Simulation summary

MgZr3 (space group P4/mmm), Hf substituting for Zr (next to 12 Zr), 1 in 27 by PET-OMat-S (machine-learned potential) -> substitution energy -0.1 eV
Cu8Sb (space group No. 139), neutral interstitial H (H_i), supercell size: 27 atoms, chemical potential limit: Cu-rich by MACE-MPA-0 (machine-learned potential) -> defect formation energy 0.2 eV
PdNb2Te6 (space group C2/m) by r2SCAN+D3(BJ) -> volume 27 Å³/atom
YFe2Ge2 (space group No. 139) by hybrid DFT (HSE06) (remark: doubtful: the run may have ended in a false, metastable or unconverged electronic or spin state) -> net moment 0.5 μB/atom
Ta3Nb2Au (space group P4/mmm), neutral He interstitial, 24-atom cell by DFT (r2SCAN) -> density of states within about 0.4 eV of the Fermi level 0.812 states/eV per atom
(110)-oriented CdSiN2 surface (space group No. 122), 10.1-Å-thick slab by DFT (PBEsol) -> ionization energy 5.7 eV
SrMgCu2Zn2 (space group No. 164) by DFT (r2SCAN) -> lattice constant a 4.312 Å, lattice constant c 7.233 Å, density 5.273 g/cm³, mean distance to the nearest neighbour 2.688 Å, shortest distance between two atoms 2.491 Å
Ag5Cu (space group Amm2) by DFT (PBEsol) -> density of states within about 0.4 eV of the Fermi level 0.288 states/eV per atom
CrRu5Si4 (space group P4/mmm), (110) surface, 8.2 Å film by DFT (PBEsol) (remark: not the ground state) -> net moment 0.2 μB/atom
Sr2AsCl (space group No. 166) by DFT (r2SCAN) -> lattice constant a 4.513 Å, lattice constant c 21.29 Å, density 3.789 g/cm³, mean distance to the nearest neighbour 3.104 Å, shortest distance between two atoms 3.051 Å
Ni5Ga6 (space group No. 12), neutral interstitial O (O_i), 33-atom supercell by DFT (LDA) -> density of states within about 0.4 eV of the Fermi level 0.403 states/eV per atom
PtAg2Cu3 (space group No. 47), Li dopant on an Ag site (Li_Ag), substituted fraction x = 1/12 by HISS -> density of states within about 0.4 eV of the Fermi level 0.240 states/eV per atom
MnAg8Cu2 (space group No. 12) by DFT (r2SCAN) -> net moment 0.4 μB/atom
ilmenite MgTiO3, Cd dopant on a Ti site (Cd_Ti), doped with 12.5% cadmium by DFT (PBEsol) -> net spin moment of the cell 2 μB, largest spin moment on one atom 0.301 μB
CaZn11 (space group No. 141), neutral vacant Zn site (Va_Zn) (site 3 of 3), supercell size: 24 atoms, chemical potential limit: Ca-rich by PET-MAD-S 1.6 (machine-learned potential) -> defect formation energy 0.6 eV
TiNb, (110) film, about 14 Å thick by DFT (PBEsol) -> lattice constant a 3.224 Å, lattice constant b 4.560 Å, mean distance to the nearest neighbour 2.719 Å, height between the outermost atoms 11.27 Å
HfZrTaSe6, neutral vacant Hf site (Va_Hf) in a sheet, supercell size: 36 atoms, reference: pure elements by r2SCAN-L (remark: doubtful: it includes the strain energy of another functional's geometry) -> defect formation energy 3.7 eV
(100)-oriented AgVF6 surface (space group No. 12), 11.8-Å-thick slab by DFT (PBEsol) -> calculated band gap 1.0 eV
(100)-oriented SbTeSe surface (space group No. 12), 6.3-Å-thick slab by MS2 -> work function 5.4 eV
(101)-oriented Fe2Ir3Zn surface (space group No. 123), 7.8-Å-thick slab by DFT (PBEsol) -> mean distance to the nearest neighbour 2.500 Å, distance between the film's outermost nuclei 6.584 Å, shortest distance between two atoms 2.406 Å
Ca2Cu3O5 (space group No. 65) by DFT (r2SCAN) -> density of states within about 0.2 eV of the Fermi level 0.294 states/eV per atom
(010)-oriented ZrNiGe surface (space group No. 62), 3.9-Å-thick slab by hybrid DFT (HSE06) (remark: doubtful) -> calculated band gap 0.3 eV
CSi4 (space group No. 44) by DFT (r2SCAN) -> energy of formation 0.1 eV/atom
MnGeSe4 (space group No. 10), 2D form, 1-layer by r2SCAN+rVV10 (remark: doubtful) -> work function 5.7 eV
BaIr2 (space group No. 212), Si dopant on an Ir site (Si_Ir), substituted fraction x = 1/16 by MACE-MPA-0 (machine-learned potential) -> substitution energy -1.9 eV
ordered inverse spinel Mg2TiO4 by vdW-DF-cx (remark: doubtful: it includes the strain energy of another functional's geometry) -> energy of formation -3.1 eV/atom; vs lab value: Mg2TiO4 (Fd-3m): formation enthalpy = -3.2041 eV/atom (298 K)
(100)-oriented PtCu2Al surface (space group No. 119), 5.6-Å-thick slab by DFT (PBEsol) (remark: doubtful) -> density of states within about 0.2 eV of the Fermi level 0.320 states/eV per atom
V6Ga2C, (101)-oriented film, ~9 Å thick, indexed on the ordered crystal's axes, outermost V replaced by Ta by hybrid DFT (HSE06) -> calculated band gap 0.0 eV
(001)-oriented Zr2IrP surface (space group No. 11), 14.1-Å-thick slab by DFT (r2SCAN) -> density of states within about 0.2 eV of the Fermi level 0.595 states/eV per atom
(110)-oriented MgCo3Al2 surface (space group No. 123), 4.0-Å-thick slab by PBEsol+SOC -> calculated band gap 0.0 eV
Hf3ZrS2Se6 (space group No. 1), neutral vacant Hf site (Va_Hf) (next to 2 S and 4 Se), 36-atom supercell by r2SCAN+D3(BJ) -> mean outward shift of the defect site's first shell of neighbours -0.120 Å, largest shift of a host atom 0.868 Å
HfSe3 (space group P21/m), Mg substituting for Hf, 12.5% Mg by r2SCAN+rVV10 (remark: doubtful: the cells may differ in a second way, such as a distortion that only some of them made, so their differences needn't come from the stated change) -> mean distance from the doped site to its 8 nearest neighbours 2.840 Å